Simulation summary

| Compound | System | Theory | Remark | Result |
|---|---|---|---|---|
| beta-Si$_3$N$_4$ (0001) (clean surface) | C atom (bonded to 3 H and C; 4.3 Å above the adsorbate-free surface's top heavy atom; one of 2 alike) of intact adsorbed SiH3(NiPr2), surface coverage 0.67 nm⁻² | r2SCAN ΔSCF on r2SCAN+rVV10 geometries | not checked against measurements; the surface is metastable, as it has a lower form; at best metastable, as a reacted form is lower | ΔE$_B$(C 1s) relative to C coordinated by 3 H and one C in SiH$_3$(NiPr$_2$) gas 0.91 eV; C 1s BE shift due to initial-state effects (ref. C bound to 3 H and C in SiH$_3$(NiPr$_2$) vapour) 1.81 eV; C 1s BE shift due to final-state effects (ref. C bound to 3 H and C in SiH$_3$(NiPr$_2$) vapour) -0.90 eV |
| bare monoclinic-phase HfO$_2$ (001) substrate | C atom (bonded to H, 2 C and Ru, and to Hf of the surface; one of 2 alike) of intact adsorbed RuCp2, surface coverage 0.95 nm⁻² | r2SCAN ΔSCF on r2SCAN+rVV10 geometries | not checked against measurements; the surface is metastable, as it has a lower form; a bond of the surface opens | core-level C 1s binding-energy shift (relative to C bonded to H, 2 C and Ru in gaseous RuCp2) 0.64 eV; initial-state part of the C 1s shift (relative to C bonded to H, 2 C and Ru in gaseous RuCp2) 1.79 eV; final-state (screening) part of the C 1s shift (relative to C bonded to H, 2 C and Ru in gaseous RuCp2) -1.15 eV |